PbGeSSe (Pmn21), +1.5% shear strain between [001] and [100] by DFT (PBE) (remark: doubtful) => hole conductivity effective mass (directional harmonic mean) 0.494 mₑ
HfZrSiGeO8 (I-4m2) by SevenNet-0 (machine-learned potential) => formation enthalpy -2.9 eV atom⁻¹
Zr2HfTiO8 (#71), biaxial ε∥ = +0.8%, (001) plane by DFT (PBEsol) => hole conductivity effective mass (directional harmonic mean) 1.987 mₑ, strain energy per atom 2.556 meV/atom, mean in-plane normal stress in the tension-positive convention 4.568 GPa
HfO2 (I41/amd), on the lattice of TiO2 by DFT (PBE) (remark: without LO-TO splitting) => highest Γ-point phonon frequency 862 cm^-1; vs expt.: unstrained HfO2 (monoclinic, P21/c): highest zone-centre phonon = 774 cm⁻¹ (highest Raman-active mode, Raman spectroscopy)
Hf2ZrTiO8 (#21), biaxial ε∥ = +1.5%, (001) plane by PET-MAD-S 1.6+D3(BJ) (machine-learned potential) (remark: without LO-TO splitting) => highest Γ-point phonon frequency 817 cm^-1
BaPd2Sb2 (#123) by CHGNet 0.3.0 (machine-learned potential) => volume per atom 26 A^3/atom
AlB2-type TiB2 (#191), biaxial ε∥ = -1%, (11-20) plane by DFT (PBEsol) (remark: without LO-TO splitting) => highest Γ-point phonon frequency 927 cm^-1
alpha-ZrSi (Pnma) by vdW-DF-cx => formation enthalpy -1.0 eV atom⁻¹; vs expt.: formation enthalpy = -37 kcal/mol (FeB type, 298 K)